- Pt5NiAl9 (No. 156), Ni_Al^0 (site 3 of 9), 45-atom supercell: HSE06 N(E) within ~0.4 eV of EF 0.200 states/eV per atom
- ZrNbN (No. 129), (100) facet, film thickness 9.9 Å: HSE12s (remark: doubtful: it includes the strain energy of another functional's geometry) surface energy per unit area 2.4 J m⁻²
- Co2NiCu3 (No. 156): r²SCAN (remark: without LO-TO splitting) highest Γ-point phonon frequency 280 cm-1
- ordered Hg0.125Zn0.875Se0.125Te0.875 (No. 6), Sb_Te (site 3 of 7), 1/14 substitution: HSE06 computed largest spacing between adjacent energy levels near the Fermi level 1.101 eV, computed occupied-unoccupied gap 0.000 eV
- Y3AlN (Pm-3m), Ge substituting for Al, 1 in 7: HSE06 substitutional energy -0.3 eV
- Ta2NbIn2Se6 (R32), (10-11) surface, 10.1 Å film: PBEsol surface energy per unit area 1.0 J m⁻²
- CsCrTe2 (No. 166), (11-20) facet, film thickness 8.3 Å: HSEsol computed Eg 0.5 eV
- IrCo14Ni (No. 123), V_Co^0 (site 5 of 5), 32-atom supercell: PBEsol N(E) within ~0.4 eV of EF 1.241 states/eV per atom, degree of spin polarisation around EF -49.67 %, total magnetization of the cell 46.15 μB, largest on-site spin moment 1.819 μB
- TaIr4Al5 (P4/mmm), Nb substituting for Ta, 1 in 4: PBEsol N(E) within ~0.4 eV of EF 0.277 states/eV per atom
- TiPtAl (No. 194), V_Pt^0, pure-element reservoirs, 36-atom supercell: PBEsol E_f 3.2 eV
- Zr6PtPd (Pm-3), neutral Pt vacancy, 32-atom cell: HISS N(E) within ~0.4 eV of EF 0.813 states/eV per atom
- RuAgCuO4 (No. 74), V_Ag^0, 28-atom supercell: r²SCAN N(E) within ~0.4 eV of EF 0.343 states/eV per atom, degree of spin polarisation around EF 10.80 %, total magnetization of the cell 7.911 μB, largest on-site spin moment 1.521 μB
- RuPdP (No. 216): PBEsol bulk elastic modulus 236 GPa
- Y3GaO (No. 63), Al_Ga, 1/6 substitution: PBEsol substitutional energy 0.6 eV
- Zr6AlCrO2 (No. 38): PET-OMat-S (machine-learned potential) aggregate shear-wave velocity VS 3.213 km s⁻¹, elastic-constant Debye temperature TD 408.9 K
- Sc3MnN (R-3c): HSE06 magnetic moment 0.9 μB/atom
- BaMgAsH (No. 129), (101) facet, film thickness 11.9 Å: PBEsol computed lowest direct bandgap 1.493 eV
- KLi2AsBr6 (No. 148), (11-20) facet, film thickness 6.7 Å: r²SCAN electron affinity (EA) 4.0 eV
- Zr4AuAs (No. 124): r²SCAN N(E) within ~0.4 eV of EF 0.735 states/eV per atom
- TaV2Ru (No. 216): PET-OMat-S (machine-learned potential) cell volume per atom 15 Å3/atom
- CoCu7 (P2/m), Ni substituting for Cu (site 4 of 5), 1 in 28: r²SCAN+rVV10 N(E) within ~0.4 eV of EF 0.429 states/eV per atom, degree of spin polarisation around EF -32.55 %, total magnetization of the cell 7.543 μB, largest on-site spin moment 1.888 μB
- TaMoS4 (No. 51), nanosheet, 1-layer: vdW-DF-cx WF 6.1 eV
- lithium manganese(II) phosphate (No. 63), Cu_Mn, 1/4 substitution: AM05+U (remark: not the ground state) total magnetization of the cell 15.96 μB, largest on-site spin moment 4.633 μB
- Ta7WC4 (No. 6), V_Ta^0 (site 3 of 7), 24-atom supercell: HSE06 N(E) within ~0.4 eV of EF 0.271 states/eV per atom